First-principles data

K2TaAlO6 [Fm-3m, No. 225], -3% axial strain in the [001] direction by SOGGA => DOS within ~0.2 eV of EF 0.595 states/eV per atom, strain energy 10.12 meV atom⁻¹, σ (uniaxial, tension positive) -9.431 GPa